Calculated properties

K2Nb2Si3O12 (space group C2/c) by DFT-r2SCAN → density 3.37 g/cm³, energy above competing phases 69 meV/atom, cohesive energy 6.15 eV/atom
tin(IV) dichloride difluoride (space group Cmce) by rev-vdW-DF2 → net moment 0.00 μB/atom